* antipolar orthorhombic (Pbca) HfO2 with Si on 3.12% of the cation sites, stress-free, one quasi-random Hf31SiO64 cell: r²SCAN+rVV10 mean qB(Si) 3.27 e, mean qB(Hf) 2.73 e, mean qB(O) -1.37 e
* H2O adsorbed on chlorinated monoclinic HfO2(-111), with 2.3 terminal Cl and 6.9 bridging Cl per nm², coverage 0.76 per nm², intact: rev-vdW-DF2//r²SCAN+rVV10 (remark: not checked against measurements) adsorbate binding energy Eb (more negative = stronger binding) -0.30 eV
* gaseous AlH, name: aluminium monohydride: r²SCAN-D4//ωB97X-D3(BJ) (remark: this method's mean absolute error is over its lab check's limit) IP_vert 8.02 eV
* Ir(111)-(2×2) with 0.25 ML of O in fcc sites, intact adsorbed Hf(NMe2)4, surface coverage 0.98 nm⁻²: r²SCAN on r²SCAN+rVV10 geometries work function after adsorption 4.16 eV
* pair of neutral H and He atoms in vacuum, lowest-energy electronic solution found, vs. two non-interacting atoms: scalar-relativistic CCSD(T) (remark: not checked against measurements) pair potential V(r) at r = 1.2 Å 1.141 eV, pair potential V(r) at r = 1.3 Å 0.853 eV, pair potential V(r) at r = 1.4 Å 0.633 eV, pair potential V(r) at r = 1.5 Å 0.467 eV, pair potential V(r) at r = 1.6 Å 0.343 eV, pair potential V(r) at r = 1.8 Å 0.180 eV
* bare AlN(10-10), surface N atom (bonded to 3 Al, and to Hf of the adsorbate; level with the adsorbate-free surface's top heavy atom; one of 2 alike) beside intact adsorbed HfCl4, coverage 1.08 per nm²: r²SCAN ΔSCF on r²SCAN+rVV10 geometries (remark: its lab check passed, but had no case like this) BE(N 1s) relative to E_vac of the surface prior to adsorption (single-line experimental calibration) 401.41 eV, N 1s BE shift from the substrate signal 0.30 eV, ΔBE_initial(N 1s) vs. substrate peak 0.42 eV, ΔBE_final(N 1s) vs. substrate peak -0.12 eV
* a (001) superlattice of rutile TiO2 and SnO2, 3 and 3 cation planes in turn, stress-free, space group Amm2, the ideal rutile cell's axes a ≤ b, single domain at 0 K and fixed strain: PBEsol (remark: the same calculation in r2SCAN+rVV10 missed its lab check; the cell is polar, so this may be a frozen ferroelectric's response; undoped rutile TiO2 comes out much too soft) out-of-plane εr between E = ±1 MV/cm 25.7, ΔP⊥ at an out-of-plane field of 1 MV/cm 2.19 μC/cm², energy storage density (ESD) for a cross-plane field of 1 MV/cm 1.09 J/cm³
* non-crystalline MgSiO3, reaction Si-O + H2O → Si-OH + H-O of one molecule with one Si-O bond, one bond selected for low product energy, r = 1.71 Å, CN(attacked Si) = 4 O, CN(leaving O) = 2 Si + 1 Mg, angles to the bond at the leaving atom 112° and 112°: PBE0-D3(BJ) on r²SCAN+rVV10 geometries (remark: a learned potential made the glass) computed Eg (Γ point, unreacted cell without the molecule) 5.90 eV, computed Γ-point electronic gap of the cell in the initial state (molecule in place, not yet reacted) 5.84 eV, computed gamma-point energy gap of the simulation cell at the TS geometry 5.95 eV, computed HOMO–LUMO gap of the product cell at Γ 6.27 eV
* dissociation of adsorbed CH3NCH2 into adsorbed CH2NCH2 and an adsorbed H atom on Ni-terminated δ-Ni2Si(100) (axes b < a < c): RPBE//rev-vdW-DF2 forward activation barrier from the adsorbed reactant 0.94 eV, apparent activation energy relative to the gas-phase reactant 0.12 eV
* BH3 adsorbed at the bare (100) facet of TiN, 0.86 intact molecules per nm²: vdW-DF2 (remark: the same calculation in r2SCAN+rVV10 missed its lab check) E(adsorbate/surface) − E(surface) − ½E(B2H6) -1.04 eV
* reaction Ti(CH3CH(CH2)CH3)F3* + H* → TiF3* + CH3CH(CH3)CH3* on Al-terminated γ-TiAl(110): RPBE//rev-vdW-DF2 (remark: this method puts whole depositions too far uphill; may include the slab's own magnetism) ΔEr (each adsorbed species calculated separately) -0.01 eV
* bare (111) face of copper, reaction [C2F3O2]* + Ru(tmm)(CO)3 → [C2F3O2]Ru(tmm)(CO)2* + CO (Ru(tmm)(CO)3 = tricarbonyl(trimethylenemethane)ruthenium) at a full inhibitor layer of CF3COOH (bound by CF3COOH → C2O2F3* + ½ H2; 6.1 per nm²), less one molecule per cell,, 1.48 nm² surface unit cell, gas-phase pressure of 10 Pa: transition-state theory on optB88-vdW//r²SCAN+rVV10 (remark: not checked against measurements; no saddle was found; the products lie above the transition state; with estimated vibrations) log₁₀ of the net reaction rate per surface site (s⁻¹) at 150 °C, side reactions ignored -19.1, log₁₀ of the net reaction rate per surface site (s⁻¹) at 250 °C, side reactions ignored -15.5, log₁₀ of the net reaction rate per surface site (s⁻¹) at 350 °C, side reactions ignored -13.1
* amorphous oxide with a metal composition of In:Ga:Zn = 5:1:6, Zn atom (bonded to 4 O; 3.77 Å from the defect) at an O vacancy holding one H (charge +1; as H on metal; the missing O was bonded to 2 In and 2 Zn; nearest metals Zn at 1.9 Å, In at 2.0 Å, In at 2.2 Å, Zn at 2.4 Å and Zn at 3.0 Å): HSE06 on r²SCAN geometries (remark: such values missed their lab check; a learned potential made the glass) ⁶⁷Zn NMR quadrupolar coupling parameter C_Q 19.1 MHz
* amorphous InGaZnO4, O atom (neighbours Ga at 1.95 Å (which has 5 O), In at 2.04 Å (6 O), In at 2.13 Å (6 O)), defect-free, quenched sample 8, 1 eV broadening, energy scale calibrated to ZnO's measured peak: r²SCAN with half a core hole (remark: not checked against measurements; a learned potential made the glass) absolute height of the 1st of 2 peaks in the oxygen K-edge absorption spectrum 0.98 Mb, absolute height of the 2nd of 2 peaks in the oxygen K-edge absorption spectrum 1.10 Mb
* gaseous SiH3(OEt), name: ethoxysilane: binary-encounter-Bethe (BEB) theory on Hartree-Fock orbitals with an ωB97M-V threshold (remark: not checked against measurements) total cross section for ionization by electron impact at 100 eV 10.4 Å², total cross section for ionization by electron impact at 200 eV 8.33 Å², total cross section for ionization by electron impact at 500 eV 4.90 Å², total cross section for ionization by electron impact at 1000 eV 2.97 Å²
* antipolar Pbca ZrO2 (100) slab in vacuum (6 cation layers), indexed with a = 10.1 Å, b = 5.3 Å, c = 5.1 Å, clean slab biaxially strained by +3%: r²SCAN+rVV10 (remark: this method missed its lab check; it may have no barrier to the lower form; only metastable) relative change in interlayer spacing from the bulk value for cation layers 1 and 2 (layer 1 at the surface, mean of the two faces) -2.3 %, relative change in interlayer spacing from the bulk value for cation layers 2 and 3 (layer 1 at the surface, mean of the two faces) 0.1 %, relative change in interlayer spacing from the bulk value for cation layers 3 and 4 (layer 1 at the surface, mean of the two faces) -0.3 %
* the gas-phase protolysis Zn(C2H5)2 + CH3OH → Zn(C2H5)(CH3O) + C2H6: PW6B95-D3(BJ)//ωB97X-D3(BJ) ΔH of reaction at 298 K -74.0 kJ mol⁻¹
* SiH3⁻ + SiF2 fragmentation channel in DEA to gaseous Si(SiH3)F2: ωB97M-V//ωB97X-D3(BJ) (remark: not checked against measurements) thermodynamic energy threshold E_thr at 0 K -0.40 eV
* amorphous oxide with a metal composition of In:Ga:Zn = 4:2:3, O atom (bonded to 3 In; 2.51 Å from the defect) at an O vacancy (charge +2; the missing O was bonded to 4 In; nearest metals In at 2.3 Å, In at 2.3 Å, In at 2.6 Å, In at 2.6 Å and In at 3.3 Å): r2SCAN (remark: not checked against measurements; a learned potential made the glass; without the cell's charged background, about 0.2 eV higher per unit of positive charge; with the core hole its sign may differ) initial-state O 1s core-level binding energy shift relative to the O average in the defect-free film -0.17 eV, initial-state chemical shift of the O 1s XPS binding energy from the same atom's defect-free value 0.49 eV
* electron-impact dissociative attachment of TaF4Cl gas forming TaF3Cl and F⁻: ωB97M-V//ωB97X-D3(BJ) (remark: not checked against measurements) thermodynamic energy threshold E_thr at 0 K 2.51 eV
* MFM capacitor at V = 0 (film: Pca21 Hf0.5Zr0.5O2 (001), both electrodes: Mo (110)), 8 cation planes thick, ordered alloy, bcc Mo strained to fit the film, abrupt single-domain model, polarization counted from cubic fluorite, with W in place of all the outermost cations and 1 O added for each outermost cation at its top interface, at the top electrode: PBEsol with a finer k-mesh on r²SCAN+rVV10 geometries (remark: the same calculation in r2SCAN+rVV10 missed its lab check; includes any change in the interface's bonding) change in electron Schottky barrier height on polarization reversal (P away from minus toward the electrode) 0.76 eV
* Rh/Si/Rh sandwich with fcc (111) leads and an Si coverage of 7.1 atoms/nm², stacking from bottom to top, close-packed rows parallel, leads aligned: PBEsol (remark: the same calculation in r2SCAN missed its lab check; an idealized interface; the parted faces rebuild) work of separation W_sep at the weakest plane 4.34 J m⁻²
* the gas-phase dissociative ionization e⁻ + CrOCl → CrCl + O⁺ + 2 e⁻: B2GP-PLYP-D3(BJ)//ωB97X-D3(BJ) (remark: not checked against measurements; spin-contaminated) thermodynamic energy threshold E_thr at 0 K 18.20 eV
* amorphous oxide with a metal composition of In:Ga:Zn = 3:1:1, O atom (bonded to 1 In and 2 Ga; 3.09 Å from the defect) at interstitial H (charge -1; as a hydroxyl; nearest metals Ga at 2.5 Å, In at 2.7 Å, In at 3.0 Å, In at 3.0 Å and In at 3.3 Å): HSE06 on r²SCAN geometries (remark: such values missed their lab check; a learned potential made the glass; it may ionize in a larger cell; metals trap two of the electrons, and in HSE06 such forms are almost never as stable as charge +1; includes a lasting rearrangement of the glass) C_Q(¹⁷O) 5.72 MHz
* BaPtSb (P-6m2), r2SCAN structure: LAK + Boltzmann transport with a constant relaxation time (remark: the same calculation in r2SCAN missed its lab check on Hall coefficients for a constant mean free path; without dispersion, so weakly bound layers or chains may lie too far apart; so anisotropic that a polycrystal's value can lie far from the mean) ordinary low-field Hall coefficient RH for B ∥ a at 295 K (negative for electrons) 3.51 ×10⁻¹⁰ m³/C, initial slope dρ_H/dB of the ordinary Hall resistivity at 295 K for B ∥ c (negative if electron-like) 6.93 ×10⁻¹⁰ m³/C, direction-averaged ordinary low-field Hall coefficient RH at 295 K (negative for electrons) 4.65 ×10⁻¹⁰ m³/C
* non-crystalline Zn2SiO4, reaction Si-O + HF → Si-F + H-O of one molecule with one Si-O bond, at one 1.64 Å bond of the attacked SiO4 unit, selected for low transition-state energy, the leaving O bound to 1 Si and 2 Zn at 108° and 125° from the bond: PBE0-D3(BJ) on r²SCAN+rVV10 geometries (remark: barely checked against measurements; a learned potential made the glass; other bonds change too; probably about 0.2 eV too low, to judge by coupled cluster on molecules; the search is unsure in glasses with a metal; includes a lasting rearrangement of the glass; a higher saddle may lie on the way) transition-state energy relative to the gas-phase molecule and pristine glass -0.19 eV
* zincblende aluminium phosphide, silicon incorporated on the phosphorus sublattice, defects of charge -1 at 1 × 10²⁰ cm⁻³, no scattering by free electrons or holes: r²SCAN + T-matrix and Boltzmann transport (remark: this method missed its lab check on dopants that give free carriers; the change in the bonds probably reaches beyond the atoms calculated) lattice thermal conductivity at room temperature with defect scattering from the mass difference only 105 W/m-K
* CH2CNH adsorbate on the Hf/N-terminated HfN(100) facet: detailed balance with unit sticking on r²SCAN+rVV10//rev-vdW-DF2 (remark: the same calculation in rev-vdW-DF2 missed its lab check on binding energies) log10(kd/s⁻¹) for desorption at 200 °C -13.5, log10(kd/s⁻¹) for desorption at 300 °C -8.0, log10(kd/s⁻¹) for desorption at 400 °C -4.2
* Ga on W's site in amorphous WN, mean over sites: RPBE on r²SCAN geometries (remark: not checked against measurements; a learned potential made the glass; only 1 site gave a value; sites were chosen for an easy hop of the host's atom) migration barrier into a neighboring W vacancy 0.24 eV
* gaseous SiH3(Me-amd)⁻, doublet, anion of: (N,N'-dimethylacetamidinato)silane: ωB97X-D3(BJ) (remark: the ion is at best metastable) Hirshfeld atomic charge of Si 0.19 e, Hirshfeld charge of the least positive terminal H on the central Si -0.18 e, Hirshfeld charge of the most positive terminal H attached to the central Si -0.14 e, Hirshfeld charge on the N,N'-dimethylacetamidinato ligand -0.74 e, Hirshfeld spin density on Si 0.05, minimum spin population (Hirshfeld) of a terminal hydrogen atom bound to the central silicon 0.00
* amorphous oxide of In and Ga in the atomic ratio 3:1, O atom (bonded to 2 In and 2 Ga at 1.84 to 2.41 Å), melt-quench model no. 4, without defects: r²SCAN with semicore states (remark: such values missed their lab check; a learned potential made the glass) C_Q(¹⁷O) -3.36 MHz
* low quartz (silicon dioxide), boron-vacancy pair (B_Si–V_O), charge +1, C1 symmetry, atom: the defect's B, with 3 O as neighbours: r2SCAN Einstein frequency along the stiffest axis (all other atoms fixed) 1139 1/cm, Einstein-oscillator wavenumber ν̃_E for one atom vibrating along its second-stiffest axis in an otherwise rigid lattice 1108 1/cm, Einstein wavenumber along the softest principal axis (all other atoms fixed) 618 1/cm